{"formula": "amorphous Ga-Zn-O with Ga:Zn = 1:1", "case": "Zn atom (neighbours O at 1.94, 1.95, 1.98 and 2.11 Å; H at 1.90 Å; nearest metal Zn at 2.69 Å; 1.9 Å from the defect) at interstitial H (charge 0; as H on metal; nearest metals Zn at 1.7 Å, Zn at 1.9 Å, Ga at 3.1 Å, Zn at 3.4 Å and Ga at 3.6 Å)", "xc": "HSE06 on r2SCAN geometries", "remark": "a learned potential made the glass; the structure isn't a minimum in HSE06; this form is never the stable one in HSE06", "net s spin on the atom (in its PAW sphere) [electrons]": -0.011, "net p spin on the atom (in its PAW sphere) [electrons]": -0.010, "net d spin on the atom (in its PAW sphere) [electrons]": 0.049}
{"formula": "amorphous In-Ga-Zn oxide (In:Ga:Zn = 4:2:3)", "case": "O atom (neighbours Ga at 1.92 Å (which has 3 O), Ga at 2.02 Å (5 O), In at 2.19 Å (6 O), In at 2.22 Å (6 O); 2.96 Å from the defect) at an O vacancy (charge +1; the missing O was bonded to 1 In, 1 Ga and 1 Zn; nearest metals Ga at 1.7 Å, Zn at 1.9 Å, In at 2.1 Å, In at 3.2 Å and Ga at 3.3 Å)", "xc": "HSE06 on r2SCAN geometries", "remark": "a learned potential made the glass; this form is never the stable one in HSE06", "net s spin on the atom (in its PAW sphere) [electrons]": 0.004, "net p spin on the atom (in its PAW sphere) [electrons]": 0.032}
{"formula": "InGaZnO4 (amorphous, quench rate = 3 K/ps)", "case": "Zn atom (neighbours O at 1.92, 1.94, 2.01 and 2.07 Å; H at 1.83 Å; nearest metal Zn at 2.90 Å; 1.83 Å from the defect) at interstitial H (charge 0; as H on metal; nearest metals Zn at 1.8 Å, Ga at 2.2 Å, Zn at 2.4 Å, Zn at 2.6 Å and Ga at 2.7 Å)", "xc": "r2SCAN", "remark": "a learned potential made the glass; this form is never the stable one in HSE06", "net s spin on the atom (in its PAW sphere) [electrons]": -0.010, "net p spin on the atom (in its PAW sphere) [electrons]": 0.000, "net d spin on the atom (in its PAW sphere) [electrons]": 0.061}
{"formula": "amorphous In-Zn oxide (In:Zn = 1:1)", "case": "Zn atom (neighbours O at 2.03, 2.05, 2.06 and 2.08 Å; H at 1.82 Å; nearest metal Zn at 2.97 Å; 1.82 Å from the defect) at interstitial H (charge 0; as H on metal; nearest metals Zn at 1.8 Å, Zn at 1.8 Å, Zn at 2.9 Å, Zn at 3.1 Å and In at 3.6 Å)", "xc": "r2SCAN", "remark": "a learned potential made the glass; this form is never the stable one in HSE06", "net s spin on the atom (in its PAW sphere) [electrons]": -0.009, "net p spin on the atom (in its PAW sphere) [electrons]": 0.007, "net d spin on the atom (in its PAW sphere) [electrons]": 0.053}
{"formula": "amorphous In-Ga-Zn oxide (In:Ga:Zn = 5:1:6)", "case": "In atom (neighbours O at 2.09, 2.19, 2.26 and 2.30 Å; nearest metal Zn at 2.90 Å; 1.79 Å from the defect) with the most spin in its sphere at an O vacancy holding one H (charge 0; as H on metal; the missing O was bonded to 2 In and 2 Zn; nearest metals In at 1.8 Å, In at 2.0 Å, In at 2.5 Å, Zn at 2.5 Å and Zn at 2.8 Å)", "xc": "LAK on r2SCAN geometries", "remark": "a learned potential made the glass; it may ionize in a larger cell; this form is never the stable one in HSE06", "net s spin on the atom (in its PAW sphere) [electrons]": 0.089, "net p spin on the atom (in its PAW sphere) [electrons]": 0.064, "net d spin on the atom (in its PAW sphere) [electrons]": 0.008}
{"formula": "amorphous indium gallium zinc oxide with an atomic ratio of In:Ga:Zn = 2:1:2", "case": "In atom (neighbours O at 2.05, 2.07, 2.16 and 2.23 Å; nearest metal Zn at 2.98 Å; 2.13 Å from the defect) with the most spin in its sphere at an O vacancy (charge +1; the missing O was bonded to 1 In, 1 Ga and 1 Zn; nearest metals In at 2.1 Å, Zn at 2.2 Å, Ga at 2.5 Å, Zn at 3.4 Å and Zn at 3.5 Å)", "xc": "HSE06 on r2SCAN geometries", "remark": "a learned potential made the glass; it may ionize in a larger cell; this form is never the stable one in HSE06", "net s spin on the atom (in its PAW sphere) [electrons]": 0.115, "net p spin on the atom (in its PAW sphere) [electrons]": 0.078, "net d spin on the atom (in its PAW sphere) [electrons]": 0.007}
{"formula": "amorphous In-Ga-O with In:Ga = 1:5", "case": "H atom (neighbours Ga at 2.07 Å (which has 5 O), Ga at 2.07 Å (4 O); nearest O at 2.23 and 2.26 Å) with the most spin in its sphere at interstitial H (charge 0; as H on metal; nearest metals Ga at 2.1 Å, Ga at 2.1 Å, Ga at 2.6 Å, Ga at 3.0 Å and Ga at 3.1 Å)", "xc": "LAK on r2SCAN geometries", "remark": "a learned potential made the glass; this form is never the stable one in HSE06", "net s spin on the atom (in its PAW sphere) [electrons]": 0.315}
{"formula": "amorphous indium gallium zinc oxide with an atomic ratio of In:Ga:Zn = 1:1:4", "case": "O atom (neighbours Zn at 2.02 Å (which has 3 O), In at 2.05 Å (4 O), In at 2.07 Å (5 O); 2.37 Å from the defect) at an O vacancy holding two H (charge +1; as two H on metals; the missing O was bonded to 1 In and 3 Zn; nearest metals Zn at 1.8 Å, Zn at 1.9 Å, Zn at 2.1 Å, In at 2.6 Å and Ga at 3.2 Å)", "xc": "LAK on r2SCAN geometries", "remark": "a learned potential made the glass; this form is never the stable one in HSE06", "net s spin on the atom (in its PAW sphere) [electrons]": 0.006, "net p spin on the atom (in its PAW sphere) [electrons]": 0.091}
{"formula": "amorphous In-Ga-Zn oxide (In:Ga:Zn = 1:3:2)", "case": "O atom (neighbours Zn at 1.90 Å (which has 4 O), Ga at 1.91 Å (4 O), Ga at 1.93 Å (4 O); 1.77 Å from the defect) at an O vacancy (charge +1; the missing O was bonded to 2 Ga and 1 Zn; nearest metals Ga at 1.7 Å, Ga at 1.7 Å, Zn at 2.6 Å, Ga at 3.3 Å and Zn at 3.5 Å)", "xc": "r2SCAN", "remark": "a learned potential made the glass; this form is never the stable one in HSE06", "net s spin on the atom (in its PAW sphere) [electrons]": 0.010, "net p spin on the atom (in its PAW sphere) [electrons]": 0.053}
{"formula": "amorphous In-Ga-Zn oxide (In:Ga:Zn = 3:2:1)", "case": "O atom (neighbours Ga at 1.89 Å (which has 4 O), Zn at 2.12 Å (4 O), In at 2.12 Å (5 O), In at 2.20 Å (5 O); 2.66 Å from the defect) at interstitial H (charge 0; as H on metal; nearest metals Zn at 1.7 Å, Ga at 2.5 Å, In at 2.8 Å, Ga at 2.9 Å and In at 2.9 Å)", "xc": "r2SCAN", "remark": "a learned potential made the glass; this form is never the stable one in HSE06", "net s spin on the atom (in its PAW sphere) [electrons]": 0.002, "net p spin on the atom (in its PAW sphere) [electrons]": 0.042}
{"formula": "amorphous In-Ga-O with In:Ga = 1:2", "case": "In atom (neighbours O at 2.12, 2.13, 2.18, 2.21, 2.29 and 2.39 Å; nearest metal Ga at 3.25 Å; 4.34 Å from the defect) at interstitial H (charge 0; as H on metal; nearest metals Ga at 2.1 Å, Ga at 2.5 Å, In at 2.5 Å, Ga at 2.6 Å and Ga at 3.1 Å)", "xc": "r2SCAN", "remark": "a learned potential made the glass; this form is never the stable one in HSE06", "net s spin on the atom (in its PAW sphere) [electrons]": 0.001, "net p spin on the atom (in its PAW sphere) [electrons]": 0.002, "net d spin on the atom (in its PAW sphere) [electrons]": 0.001}
{"formula": "amorphous indium gallium zinc oxide with an atomic ratio of In:Ga:Zn = 1:1:2", "case": "Ga atom (neighbours O at 1.79, 1.82 and 1.84 Å; nearest metal Ga at 2.90 Å; 2.04 Å from the defect) at an O vacancy (charge +1; the missing O was bonded to 2 Ga and 1 Zn; nearest metals Ga at 1.6 Å, Ga at 2.0 Å, Zn at 2.3 Å, Zn at 3.5 Å and Ga at 3.6 Å)", "xc": "r2SCAN", "remark": "a learned potential made the glass; this form is never the stable one in HSE06", "net s spin on the atom (in its PAW sphere) [electrons]": 0.009, "net p spin on the atom (in its PAW sphere) [electrons]": 0.029, "net d spin on the atom (in its PAW sphere) [electrons]": 0.013}
{"formula": "amorphous Ga2O3 (a-Ga2O3)", "case": "Ga atom (neighbours O at 1.88, 1.88, 1.91, 2.02 and 2.12 Å; nearest metal Ga at 2.98 Å; 2.51 Å from the defect) at interstitial H (charge 0; as H on metal; nearest metals Ga at 1.8 Å, Ga at 2.5 Å, Ga at 2.5 Å, Ga at 2.8 Å and Ga at 3.0 Å)", "xc": "HSE06 on r2SCAN geometries", "remark": "a learned potential made the glass; this form is never the stable one in HSE06", "net s spin on the atom (in its PAW sphere) [electrons]": -0.002, "net p spin on the atom (in its PAW sphere) [electrons]": -0.003, "net d spin on the atom (in its PAW sphere) [electrons]": 0.000}
{"formula": "amorphous indium gallium zinc oxide with an atomic ratio of In:Ga:Zn = 3:1:1", "case": "In atom (neighbours O at 2.03, 2.16, 2.16, 2.16 and 2.20 Å; nearest metal In at 2.98 Å; 2.66 Å from the defect) at an O vacancy (charge +1; the missing O was bonded to 3 In; nearest metals In at 1.9 Å, In at 2.1 Å, In at 2.7 Å, Zn at 3.2 Å and In at 3.6 Å)", "xc": "HSE06 on r2SCAN geometries", "remark": "a learned potential made the glass; this form is never the stable one in HSE06", "net s spin on the atom (in its PAW sphere) [electrons]": -0.001, "net p spin on the atom (in its PAW sphere) [electrons]": -0.001, "net d spin on the atom (in its PAW sphere) [electrons]": 0.000}
{"formula": "amorphous indium gallium zinc oxide with an atomic ratio of In:Ga:Zn = 1:4:1", "case": "Ga atom (neighbours O at 1.82, 1.83 and 1.93 Å; nearest metal Ga at 2.89 Å; 1.74 Å from the defect) with the most spin in its sphere at an O vacancy (charge +1; the missing O was bonded to 3 Ga; nearest metals Ga at 1.7 Å, Ga at 1.9 Å, Ga at 2.6 Å, Zn at 3.4 Å and Ga at 3.4 Å)", "xc": "LAK on r2SCAN geometries", "remark": "a learned potential made the glass; this form is never the stable one in HSE06", "net s spin on the atom (in its PAW sphere) [electrons]": 0.072, "net p spin on the atom (in its PAW sphere) [electrons]": 0.094, "net d spin on the atom (in its PAW sphere) [electrons]": 0.010}
{"formula": "amorphous indium gallium zinc oxide with an atomic ratio of In:Ga:Zn = 1:3:6", "case": "H atom (neighbours Zn at 1.79 Å (which has 5 O); nearest O at 2.39 and 2.60 Å) with the most spin in its sphere at interstitial H (charge 0; as H on metal; nearest metals Zn at 1.8 Å, Ga at 2.8 Å, Zn at 2.9 Å, Zn at 3.0 Å and Zn at 3.2 Å)", "xc": "r2SCAN", "remark": "a learned potential made the glass; the structure isn't a minimum in HSE06; this form is never the stable one in HSE06", "net s spin on the atom (in its PAW sphere) [electrons]": 0.298}